HSE06 gives Lu on Hf's site next to Y on Hf's site in monoclinic HfO2 in P21/c a binding energy (positive if they attract) (Lu_Hf(0) + Y_Hf(0) → Lu_Hf–Y_Hf(0)) of 1.09 eV and a binding energy (positive if they attract) (Lu_Hf(-1) + Y_Hf(-1) → Lu_Hf–Y_Hf(-2)) of -0.19 eV. r²SCAN predicts that a B_Si-P_Si pair in zinc-blende SiGe (alloy in an ordered configuration) (remark: B_Si–P_Si(0) can rearrange into a lower defect; B_Si(-1) can rearrange into a lower defect; P_Si(+1) can rearrange into a lower defect) has a binding energy (positive if they attract) (B_Si(-1) + P_Si(+1) → B_Si–P_Si(0)) of 0.30 eV. HSE06 predicts that a F_O-Ti_Zr pair in monoclinic ZrO2 in P2_1/c, monoclinic has a binding energy (positive if they attract) (F_O(+1) + Ti_Zr(0) → F_O–Ti_Zr(+1)) of 0.11 eV, a binding energy (positive if they attract) (F_O(+1) + Ti_Zr(-1) → F_O–Ti_Zr(0)) of 0.43 eV and a binding energy (positive if they attract) (F_O(0) + Ti_Zr(-1) → F_O–Ti_Zr(-1)) of 0.70 eV. PBE0 predicts that an Ag_Zn-Al_Zn pair in wurtzite ZnO has a binding energy (positive if they attract) (Ag_Zn(0) + Al_Zn(+1) → Ag_Zn–Al_Zn(+1)) of 0.19 eV and a binding energy (positive if they attract) (Ag_Zn(-1) + Al_Zn(+1) → Ag_Zn–Al_Zn(0)) of 0.61 eV.